1. NiWSe4 (P2/c): HSEsol mean atomic volume 18.2 A^3/atom
2. ordered Mg0.4Zn0.2Cd0.4O (Imm2): DFT (r2SCAN) mean atomic volume 13.4 A^3/atom
3. ordered Ba0.5Sr0.5MoO4 (Pm), +1.6% biaxial strain parallel to (100): DFT (PBEsol) mean atomic volume 16.2 A^3/atom
4. BaRh3Ge2 (P6/mmm): DFT (r2SCAN) mean atomic volume 18.3 A^3/atom
5. Hg2ZnSe3 (P3m1), at 4 gigapascals: Stillinger-Weber (force field) mean atomic volume 24.6 A^3/atom
6. Ti3Zn2Ga (P4/mmm): optB88-vdW mean atomic volume 15.4 A^3/atom
7. SnNbAsO6 (P312): hybrid DFT (HSE06) mean atomic volume 11.7 A^3/atom
8. ordered Cs0.5Rb0.5Li2As0.5P0.5 (Pmm2): DFT (LDA) mean atomic volume 23.4 A^3/atom